First-principles data

[PBEsol on r2SCAN+rVV10 geometries] slab model of the orthorhombic Pca21 Hf0.5Zr0.5O2 (101) surface (free-standing, 8 cation layers), polar axis c, Hf and Zr in alternate planes, at -3% biaxial strain, bare, faces named by its polarization as cut (remark: not checked against measurements; the film left that phase as it relaxed, and what it became depends on the search): excess energy per surface area (mean of both faces, relative to the equally strained crystal) = 1.742 J/m², energy relative to the bulk monoclinic (P21/c) phase without strain = 594.9 meV per cation, vacuum level at the polarization's positive face minus that at its negative face = -0.16 eV